When Al(CH3)Cl(ads) → AlCl(ads) + CH3(ads) on Al3Ti(110) with Al termination is calculated with rev-vdW-DF2, the d_TS(Al-C), breaking bond is 2.56 Å, the imaginary frequency of the transition state (magnitude, rigid slab) is 75 cm⁻¹, the net charge on the adsorbate at the saddle point (Bader partitioning) is -0.86 e and the ZPE(TS) − ZPE(reactant state) is -0.01 eV.
When the wet-etch step in which HF in water breaks the Si-N bond of the SiCN cluster model Si(CH3)3-NHSiH3 (extra explicit waters: 3, etchant: 1 M, mechanism: associative) is calculated with ωB97M-V/SMD//B3LYP-D4 (remark: this method missed its lab check; ωB97M-V's Si-N barriers are far below those from measured etch rates), the gas-phase ΔE_el part of the activation Gibbs energy at 25 °C is 147.9 kJ mol⁻¹, the implicit solvation contribution to the free energy barrier at 25 °C is -157.0 kJ mol⁻¹, the zero-point component ΔE_ZPE of the Gibbs activation energy at 25 °C is 8.1 kJ mol⁻¹, the thermal enthalpy component of the free energy barrier at 25 °C is 5.6 kJ mol⁻¹ and the entropy correction (-TΔS) to the Gibbs activation energy at 25 °C is 37.0 kJ mol⁻¹.
We ran PBEsol on antipolar orthorhombic (Pbca) ZrO2 with Ge on 6.25% of the cation sites (clamped to the polar phase's (111) plane at -1% biaxial strain, in its own lowest orientation, one quasi-random Zr30Ge2O64 cell) (remark: not checked against measurements) and found that its shortest axis of the pseudocubic unit cell is 5.004 Å, its b_pc (a_pc ≤ b_pc ≤ c_pc) is 5.043 Å and its largest pseudocubic lattice parameter is 5.227 Å.
We ran scalar-relativistic Hartree-Fock on a neutral Na atom interacting with a neutral Tl atom in vacuum (energy: CM frame, scattering: classical, potential: repulsive part, state: lowest found) (remark: not checked against measurements) and found that its elastic momentum-transfer cross section Q_m at 100 eV is 3.97 Å², its elastic momentum-transfer cross section Q_m at 300 eV is 2.38 Å², its elastic momentum-transfer cross section Q_m at 1000 eV is 1.21 Å² and its elastic momentum-transfer cross section Q_m at 3000 eV is 0.600 Å².
We ran rev-vdW-DF2 on the band of the Si-O stretch of OH bonded to Si (mixed with the motion of the slab's own bonds; bend of OH bonded to Si; the higher in wavenumber of 2 such; one mode per cell) at the reacting site after the step O-H* + O-SiH3* → (O)2SiH2* + H2 (earlier: SiH3(NiPr2) binds at O-H and loses NiPr2 as HNiPr2) on a-SiO2 (4.1 OH/nm²) (1.5 nm² surface cell) (remark: one small patch, and a learned potential made the glass; the product may have lower forms) and found that its average length of the stretching bonds is 1.619 Å.
We ran r2SCAN+rVV10//rev-vdW-DF2 on the reaction SiH2N(CH3)2* → N(CH3)2* + SiH2* on Si/Ti-terminated C54-TiSi2(131) (axes a < b < c) (remark: the same calculation in rev-vdW-DF2 missed its lab check) and found that its intrinsic activation energy of the surface step, from the adsorbed reactant is 0.33 eV.
When the gas-phase dissociative ionization e⁻ + PdCl2(PMe3) → PdCl2⁺ + PMe3 + 2 e⁻ is calculated with r2SCAN-D4//ωB97X-D3(BJ) (remark: not checked against measurements), the 0 K thermochemical threshold energy is 13.14 eV.
When the reaction ring-C6* → chain-C6* on Al-terminated RuAl(100) (chain-C6: a chain of bare carbon atoms, ring-C6: a ring of bare carbon atoms) is calculated with rev-vdW-DF2 (remark: this method missed its lab check), the intrinsic activation energy of the surface step, from the adsorbed reactant is 0.39 eV.
We ran HSE06 on r2SCAN+rVV10 geometries on magnesium and tantalum co-doped AlN, hexagonal BN-like polymorph with planarity enforced, 16.7% and 8.33% of cation sites respectively (+3% biaxial strain relative to the wurtzite phase's (0001) plane, one Al36Mg8Ta4N48 SQS cell) (remark: this method missed its lab check) and found that its theoretical band gap (counting any defect levels) is 1.66 eV.
We ran PBEsol on rescaled r2SCAN geometries on a free-standing 0.22 nm thick (0001) film of Os [P63/mmc] (1 atomic layer, 300 K, current along [1-100]) (remark: not checked against measurements; the relaxation wasn't fully converged; functionals differ widely on its moments) and found that its ballistic conductance per unit width is 11.0 G₀/nm, its conductance per unit cross-section in the ballistic limit is 3.97 ×10¹⁵ S/m², its ballistic G/A as a fraction of the bulk value is 3.50, its conductivity normalised by its bulk value at the same constant τ is 3.72 and its percentage of ballistic conductance carried by majority-spin electrons is 45 %.
When W on Ga's site with added H near the interface of amorphous SiO2 on amorphous InGaZnO4 (model 2) (2.5 Å into the amorphous InGaZnO4 from interface 1) is calculated with HISS (remark: one site in one model; the glass itself may hold the carrier; the passivant doesn't stay bonded at the defect; includes a wider rearrangement of the stack; an unsure charge correction; its depth differs with its charge; the same calculation in HSE06 missed its lab check), the E(+4/+2) − E_V, with E_V of amorphous InGaZnO4 is 3.35 eV and the E(+2/+1) − E_V, with E_V of amorphous InGaZnO4 is 3.32 eV.
We ran ωB97M-V/SMD//B3LYP-D4 on the wet-etch step in which H3PO4 in water breaks the Si-N bond of the SiCN cluster model Si(NH2)3-N(CH3)2 (extra explicit waters: 3, etchant: 1 M, mechanism: associative) (remark: this method missed its lab check; the change with temperature is unreliable; probably overstates the barrier, as another protonated group would leave first; ωB97M-V's Si-N barriers are far below those from measured etch rates) and found that its effective activation Gibbs energy at 80 °C (maximum rise above the lowest preceding minimum, reactants included) is 48.2 kJ mol⁻¹, its log₁₀(k_TST/s⁻¹) per bond (80 °C, [etchant] = 1 M) is 5.7, its effective activation Gibbs energy at 160 °C (maximum rise above the lowest preceding minimum, reactants included) is 48.0 kJ mol⁻¹ and its log₁₀(k_TST/s⁻¹) per bond (160 °C, [etchant] = 1 M) is 7.2.